Relaxed structures from a DFT study of Li on Al's site in Al2O3 (R-3c)

They can include metastable forms, forms that only their symmetry keeps from distorting, and reference structures, such as a clean host or a free molecule. Many lattices were held, and may come from another functional. Learned potentials proposed many of the starting structures, and made any amorphous part.

A supercell with the defect (31 Al, 1 Li and 48 O atoms, charge -2), relaxed in r2SCAN:
80
Lattice="4.7596 8.2438 0 9.5191 0 0 4.7596 -2.7479 -8.6642" pbc="T T T"
Al 9.513 0 -8.432
Al 14.282 -0.006 -8.432
Al 11.903 4.127 -8.432
Al 16.659 4.122 -8.402
O 5.618 -1.374 -7.661
O 7.9 -0.057 -7.66
O 12.659 5.554 -7.661
O 10.451 -1.373 -7.59
O 12.622 -0.107 -7.59
O 10.255 1.489 -7.59
O 15.001 1.494 -7.589
O 8.055 2.736 -7.581
O 12.819 2.74 -7.591
O 10.245 4.001 -7.589
O 15 4.022 -7.581
O 17.401 5.609 -7.581
Al 7.136 1.278 -6.729
Al 11.899 1.374 -6.737
Al 9.605 5.541 -6.729
Al 14.197 5.547 -6.73
Al 11.901 -1.396 -6.262
Al 9.5 2.757 -6.262
Al 14.297 2.76 -6.262
Li 7.139 -1.373 -6.108
O 4.027 -1.478 -5.415
O 8.9 -1.511 -5.379
O 11.184 0.11 -5.419
O 6.377 0.218 -5.378
O 8.608 1.374 -5.415
O 13.352 1.386 -5.418
O 11.163 2.624 -5.418
O 6.409 2.671 -5.414
O 8.762 4.213 -5.414
O 13.545 4.224 -5.416
O 10.903 5.413 -5.378
O 15.77 5.48 -5.413
Al 4.783 0.002 -4.594
Al 9.509 -0.022 -4.594
Al 7.14 4.122 -4.579
Al 11.886 4.141 -4.594
Al 7.119 1.369 -4.113
Al 11.899 1.374 -4.099
Al 9.534 5.48 -4.113
Al 14.286 5.516 -4.113
O 3.305 0.004 -3.258
O 10.249 1.257 -3.257
O 12.622 2.862 -3.257
O 8.065 -0.002 -3.248
O 5.482 1.279 -3.221
O 7.862 2.856 -3.248
O 5.68 4.129 -3.248
O 10.43 4.108 -3.221
O 7.876 5.381 -3.247
O 12.625 5.382 -3.247
O 10.247 6.987 -3.247
O 15.025 6.98 -3.221
Al 9.519 2.735 -2.401
Al 4.749 2.755 -2.401
Al 7.151 6.876 -2.401
Al 11.899 6.87 -2.414
Al 4.754 0.013 -1.928
Al 9.534 -0.002 -1.928
Al 7.14 4.122 -1.936
Al 11.891 4.11 -1.928
O 1.659 -0.117 -1.09
O 6.411 -0.115 -1.081
O 4.031 1.493 -1.09
O 8.765 1.486 -1.118
O 10.971 2.743 -1.089
O 6.222 2.755 -1.081
O 4.046 4.03 -1.117
O 8.784 4.008 -1.081
O 6.415 5.6 -1.082
O 11.173 5.607 -1.082
O 8.61 6.847 -1.117
O 13.356 6.872 -1.081
Al 7.14 1.371 -0.236
Al 4.757 5.498 -0.235
Al 9.523 5.497 -0.236
Al 2.38 1.374 -0.098

A supercell with the defect (31 Al, 1 Li and 48 O atoms, charge -2), relaxed in HSE06:
80
Lattice="4.7596 8.2438 0 9.5191 0 0 4.7596 -2.7479 -8.6642" pbc="T T T"
Al 9.512 0.001 -8.431
Al 14.281 -0.007 -8.431
Al 11.904 4.127 -8.431
Al 16.659 4.122 -8.4
O 5.618 -1.373 -7.661
O 7.9 -0.058 -7.66
O 12.658 5.553 -7.66
O 10.451 -1.373 -7.59
O 12.622 -0.107 -7.59
O 10.254 1.489 -7.59
O 15.001 1.494 -7.589
O 8.055 2.736 -7.582
O 12.82 2.74 -7.59
O 10.245 4.001 -7.589
O 15 4.021 -7.581
O 17.4 5.61 -7.581
Al 7.136 1.277 -6.73
Al 11.899 1.374 -6.739
Al 9.605 5.541 -6.73
Al 14.196 5.547 -6.731
Al 11.901 -1.397 -6.261
Al 9.499 2.757 -6.261
Al 14.298 2.76 -6.261
Li 7.14 -1.374 -6.105
O 4.027 -1.478 -5.416
O 8.901 -1.512 -5.377
O 11.184 0.11 -5.419
O 6.378 0.219 -5.378
O 8.608 1.373 -5.415
O 13.352 1.386 -5.418
O 11.163 2.624 -5.418
O 6.409 2.671 -5.414
O 8.762 4.213 -5.414
O 13.545 4.224 -5.416
O 10.901 5.413 -5.377
O 15.77 5.48 -5.413
Al 4.783 0.002 -4.595
Al 9.51 -0.022 -4.595
Al 7.14 4.122 -4.58
Al 11.886 4.14 -4.595
Al 7.118 1.369 -4.112
Al 11.899 1.374 -4.098
Al 9.535 5.479 -4.113
Al 14.286 5.517 -4.112
O 3.306 0.004 -3.258
O 10.249 1.257 -3.257
O 12.622 2.862 -3.257
O 8.066 -0.003 -3.248
O 5.481 1.279 -3.221
O 7.861 2.855 -3.248
O 5.68 4.13 -3.248
O 10.43 4.107 -3.221
O 7.876 5.381 -3.247
O 12.624 5.381 -3.247
O 10.247 6.988 -3.248
O 15.025 6.981 -3.221
Al 9.518 2.735 -2.402
Al 4.749 2.755 -2.402
Al 7.151 6.876 -2.402
Al 11.899 6.87 -2.415
Al 4.754 0.013 -1.927
Al 9.535 -0.002 -1.927
Al 7.14 4.122 -1.935
Al 11.89 4.11 -1.927
O 1.66 -0.117 -1.089
O 6.411 -0.116 -1.082
O 4.031 1.493 -1.089
O 8.765 1.486 -1.118
O 10.971 2.744 -1.089
O 6.221 2.755 -1.081
O 4.045 4.03 -1.117
O 8.784 4.008 -1.081
O 6.416 5.601 -1.081
O 11.173 5.608 -1.082
O 8.61 6.847 -1.117
O 13.356 6.872 -1.081
Al 7.139 1.37 -0.237
Al 4.757 5.498 -0.237
Al 9.523 5.497 -0.237
Al 2.38 1.374 -0.096

A supercell with the defect (31 Al, 1 Li and 48 O atoms, charge -2), relaxed in PBEsol:
80
Lattice="4.7596 8.2438 0 9.5191 0 0 4.7596 -2.7479 -8.6642" pbc="T T T"
Al 9.513 0.001 -8.429
Al 14.281 -0.006 -8.43
Al 11.903 4.127 -8.429
Al 16.659 4.122 -8.399
O 5.622 -1.373 -7.657
O 7.899 -0.061 -7.656
O 12.654 5.557 -7.655
O 10.452 -1.373 -7.59
O 12.621 -0.108 -7.589
O 10.254 1.491 -7.589
O 15 1.496 -7.589
O 8.055 2.734 -7.581
O 12.82 2.74 -7.59
O 10.243 4 -7.589
O 14.998 4.023 -7.58
O 17.402 5.61 -7.58
Al 7.136 1.279 -6.73
Al 11.899 1.374 -6.739
Al 9.604 5.541 -6.73
Al 14.197 5.546 -6.73
Al 11.9 -1.396 -6.26
Al 9.501 2.757 -6.26
Al 14.297 2.759 -6.26
Li 7.141 -1.374 -6.116
O 4.025 -1.479 -5.414
O 8.891 -1.511 -5.381
O 11.184 0.11 -5.419
O 6.382 0.209 -5.381
O 8.608 1.376 -5.413
O 13.352 1.385 -5.418
O 11.165 2.624 -5.418
O 6.412 2.666 -5.416
O 8.764 4.217 -5.416
O 13.547 4.223 -5.414
O 10.907 5.421 -5.381
O 15.765 5.479 -5.415
Al 4.785 0.001 -4.597
Al 9.508 -0.022 -4.596
Al 7.14 4.121 -4.581
Al 11.886 4.142 -4.596
Al 7.12 1.367 -4.111
Al 11.899 1.374 -4.097
Al 9.535 5.481 -4.112
Al 14.284 5.515 -4.111
O 3.307 0.003 -3.258
O 10.249 1.256 -3.257
O 12.621 2.863 -3.257
O 8.067 -0.001 -3.246
O 5.482 1.276 -3.222
O 7.861 2.857 -3.249
O 5.681 4.129 -3.249
O 10.432 4.109 -3.223
O 7.875 5.38 -3.248
O 12.624 5.38 -3.245
O 10.246 6.988 -3.246
O 15.023 6.981 -3.223
Al 9.519 2.735 -2.404
Al 4.749 2.755 -2.404
Al 7.151 6.875 -2.403
Al 11.899 6.87 -2.416
Al 4.754 0.012 -1.926
Al 9.534 -0.001 -1.925
Al 7.14 4.122 -1.934
Al 11.892 4.11 -1.926
O 1.661 -0.116 -1.089
O 6.411 -0.117 -1.081
O 4.029 1.494 -1.09
O 8.765 1.488 -1.118
O 10.971 2.741 -1.089
O 6.22 2.754 -1.081
O 4.047 4.029 -1.117
O 8.785 4.007 -1.082
O 6.415 5.602 -1.082
O 11.174 5.608 -1.081
O 8.608 6.847 -1.116
O 13.355 6.872 -1.08
Al 7.139 1.37 -0.237
Al 4.757 5.498 -0.237
Al 9.523 5.498 -0.237
Al 2.38 1.374 -0.101

A supercell with the defect (31 Al, 1 Li and 48 O atoms, charge -2), relaxed in RPBE:
80
Lattice="4.7596 8.2438 0 9.5191 0 0 4.7596 -2.7479 -8.6642" pbc="T T T"
Al 9.512 0 -8.429
Al 14.282 -0.006 -8.429
Al 11.903 4.128 -8.429
Al 16.659 4.122 -8.398
O 5.621 -1.37 -7.652
O 7.902 -0.062 -7.651
O 10.448 -1.374 -7.59
O 12.623 -0.104 -7.589
O 10.256 1.487 -7.589
O 15.003 1.493 -7.589
O 8.05 2.733 -7.58
O 12.816 2.74 -7.59
O 10.245 4.004 -7.589
O 15 4.027 -7.58
O 12.652 5.555 -7.65
O 17.405 5.607 -7.58
Al 7.136 1.277 -6.729
Al 11.899 1.374 -6.739
Al 9.605 5.542 -6.729
Al 14.196 5.547 -6.73
Al 11.9 -1.396 -6.26
Al 9.501 2.757 -6.26
Al 14.297 2.759 -6.26
Li 7.141 -1.374 -6.125
O 4.023 -1.475 -5.414
O 8.885 -1.508 -5.383
O 11.181 0.107 -5.419
O 6.383 0.202 -5.383
O 8.613 1.375 -5.414
O 13.356 1.385 -5.418
O 11.162 2.627 -5.418
O 6.41 2.669 -5.416
O 8.763 4.214 -5.416
O 13.545 4.22 -5.414
O 10.913 5.426 -5.383
O 15.769 5.48 -5.415
Al 4.786 0.001 -4.598
Al 9.507 -0.023 -4.598
Al 7.14 4.121 -4.58
Al 11.886 4.143 -4.598
Al 7.12 1.366 -4.112
Al 11.899 1.373 -4.097
Al 9.536 5.482 -4.113
Al 14.283 5.516 -4.112
O 3.303 0.003 -3.258
O 10.251 1.259 -3.257
O 12.623 2.86 -3.257
O 8.063 -0.002 -3.247
O 5.484 1.28 -3.223
O 7.863 2.853 -3.249
O 5.677 4.129 -3.249
O 10.428 4.109 -3.223
O 7.878 5.384 -3.248
O 12.626 5.384 -3.246
O 10.248 6.984 -3.246
O 15.025 6.978 -3.223
Al 9.519 2.735 -2.403
Al 4.749 2.755 -2.403
Al 7.151 6.875 -2.403
Al 11.899 6.87 -2.416
Al 4.754 0.013 -1.926
Al 9.534 -0.001 -1.926
Al 7.14 4.122 -1.935
Al 11.892 4.11 -1.926
O 1.659 -0.111 -1.089
O 6.409 -0.113 -1.081
O 4.026 1.49 -1.089
O 8.764 1.484 -1.117
O 10.976 2.741 -1.089
O 6.224 2.754 -1.081
O 4.044 4.032 -1.116
O 8.783 4.011 -1.081
O 6.413 5.599 -1.082
O 11.172 5.605 -1.081
O 8.612 6.848 -1.115
O 13.359 6.872 -1.08
Al 7.14 1.37 -0.237
Al 4.757 5.498 -0.237
Al 9.523 5.498 -0.237
Al 2.38 1.374 -0.1
